Calculated properties

Crystal; Space group; Method; Bulk modulus B0 [GPa]
Ag1 Au1 Br3 Cl1; Cc, no. 9; rVV10; 23
Hf1 S1 Se3 Sn1; Cm, no. 8; PET-OMat-S+D3(BJ) (machine-learned potential); 36
Mg3HgO4; P3m1; SevenNet-l3i5+D3(BJ) (machine-learned potential); 105
CuPt-ordered GaAlAs2; R3m, no. 160; PBEsol; 65
Al1 Mg1 Rh1 Ti1; F-43m, no. 216; PET-OMAD-S (machine-learned potential); 131
SrYIr4; F-43m; PET-MAD-S 1.6 (machine-learned potential); 168
ZnHg2S3; Cc; Stillinger-Weber (force field); 71
NiIr7; Fm-3m; BEEF-vdW; 306
In2GaBSb4; Pmm2; PBEsol; 53
Au1 Bi1 K2; Cmcm, no. 63; LDA; 21
Ag1 Al1 O4 Zn2; I-42m, no. 121; PBEsol; 140
SrAuSn; P4/nmm; HSE06; 44